Compound & Space group & Case & Theory & Remark & Result & expt. \\
\hline
Ga$_4$HgAs$_4$S & #160 & +2.4% (10-10) biaxial strain & PET-OMat-S (machine-learned potential) & - & atomic volume 25.2 Å^3/atom & - \\
PtNb$_7$ & #166 & - & SevenNet-l3i5 (machine-learned potential) & - & lowest zone-center optical phonon frequency (negative if imaginary) 49.76 cm⁻¹ & - \\
low-temperature orthorhombic CuLa$_2$O$_4$ & - & +2% (001) biaxial strain & PET-OMAD-S (machine-learned potential) & doubtful: it relaxed to a cell whose proportions differ from the given one's by over 8% & E$_{strain}$ 6.130 meV atom⁻¹; average in-plane stress (tensile positive) 2.922 GPa & - \\
Cr3Co & Pm-3n & - & GGA-PBEsol & - & lowest zone-center optical phonon frequency (negative if imaginary) 148.6 cm⁻¹ & - \\
Al$_5$FeMn$_4$ & #123 & - & HSE & - & net magnetization 1.29 μ_B/atom & - \\
GaIn$_3$TeSe$_2$S & #8 & ordered Cm structure with 50% unlike-atom pairs & rev-vdW-DF2 & - & m$_h$* (harmonic average over directions) 0.126 m0; E − E(Pm ordering) 4.953 meV atom⁻¹ & - \\
C$_5$H$_8$Cl$_8$V$_2$O$_5$ & #14 & - & r²SCAN+D3(BJ)-ATM & - & formation enthalpy -0.93 eV per atom & - \\
Mn$_2$BaAs$_2$O & #123 & parallel spins & GGA-PBEsol & - & a-axis lattice constant 4.028 angstrom; crystallographic density D$_x$ 6.518 g cm⁻³; mean nearest-neighbour distance 2.399 angstrom & - \\
C$_{18}$H$_{10}$Cl$_2$O$_2$S$_2$ & #2 & - & HSE06+D3(BJ) & doubtful & average electron effective mass 5.05 m0 & - \\
Ba2GeO4 & Ama2 & - & DFT-LDA & doubtful & m$_h$* (harmonic average over directions) 2.447 m0 & - \\
Pd5Si & P-62m & - & GGA-PBEsol & - & crystallographic density D$_x$ 11.01 g cm⁻³; mean nearest-neighbour distance 2.682 angstrom; a-axis lattice constant 4.695 angstrom; cell parameter along the c axis 4.428 angstrom; mean distance d$_{avg}$ of the 12 nearest atoms from the Pd site 2.713 angstrom & Pd5Si (monoclinic, P21): density 10.76 g/cm³ (calculated from X-ray cell) \\
Ga2Sc3N5 & C2/m & - & DFT-LDA & doubtful: it includes the strain energy of another functional's geometry & formation enthalpy -1.70 eV per atom & - \\